Simulation summary

| Crystal | Symmetry | System | Functional | Remark | Result |
|---|---|---|---|---|---|
| ZnInGaO4 | R3m | interstitial Al | r²SCAN with HSE06 band edges | a lower state may be missing; the guest may have taken a host atom's site; a further charge may be stable | highest thermodynamically stable charge state 3 e |
| SiH(NMe2)3 adsorbed on bare Cu(111) | - | coverage 1.14 per nm², intact | r²SCAN+rVV10 | - | shortest H-Cu bond length between adsorbate and surface 1.70 angstrom; maximum change in Si–H bond length upon adsorption 0.082 angstrom; maximum change in Si–N bond length upon adsorption -0.015 angstrom |